[DFT (r2SCAN)] orthorhombic Mn2CrB6 (Immm, No. 71): wavelength (dip in reflectance) = 460 nm, reflectance (dip in reflectance) = 47 %